Calculations on a 6-atom Co nanocluster on the (101) face of α-cristobalite SiO2 carrying 2.4 Me3SiO groups/nm² and 2.4 OH groups/nm² (lowest total energy among the structures sampled, no cluster-surface reaction) with PBEsol (remark: the same calculation in r2SCAN+rVV10 missed its lab check; may include a change of the surface itself; an atom lies within the surface; includes the cost of raising sunken adatoms to the surface; a lower flat form between the capping groups may have been missed; rests on an intact structure that is metastable against reacting with the surface; a cluster changed between flat and heaped in this method; the flat form may be barely stable, or a saddle; the flat form isn't level) yield a binding energy per atom relative to isolated adatoms (positive = bound) of 2.72 eV and a single-atom removal energy, referenced to an isolated adatom on the surface of 3.78 eV. With HSE06+D3(BJ)//r2SCAN+rVV10, we obtain for In_4/β-Si3N4(10-10) with surface NH2 and NH densities of 4.5 and 4.5 nm⁻², respectively (lowest total energy among the structures sampled, no cluster-surface reaction) (remark: the same calculation in r2SCAN+rVV10 missed its lab check) a binding energy per atom relative to isolated adatoms (positive = bound) of 0.76 eV, a binding energy per atom relative to free atoms (positive = bound) of 1.82 eV and an E_2 + E_2 − EN (adsorbed clusters, N the total number of atoms) of 1.84 eV.